crystal	space group	functional	remark	mixing energy relative to Zr3Pt4As4 and Zr3Pd4As4 in the I-42m structure [meV atom⁻¹]
Zr3Pd2Pt2As4	Fmm2	DFT (LDA)	doubtful: it includes the strain energy of another functional's geometry	0.305